{"formula": "Na₃LiRu₂O₆", "sg": "C2/m", "xc": "r2SCAN+rVV10", "cell volume per atom [Å^3/atom]": 10}
{"formula": "Tl₃TaS₄", "sg": "I-43m", "xc": "r2SCAN with spin-orbit coupling", "Rashba parameter at the conduction band minimum (r2SCAN) [eV Å]": 0.00, "r2SCAN VBM valley splitting [meV]": 0.000}
{"formula": "Ba3MgS4", "sg": "I-43m", "xc": "DFT (PBE)", "enthalpy of formation [eV atom⁻¹]": -1.8}
{"formula": "hydrophilite (CaCl₂)", "xc": "DFT (r2SCAN)", "density [g/cc]": 2.19, "energy relative to the most stable decomposition products [meV per atom]": -252, "cohesive energy [eV atom⁻¹]": 4.30, "experiment": "density 2.2 g/cm³ (given as relative density), cohesive energy 1217.4 kJ/mol (298 K, standard enthalpy of atomisation)"}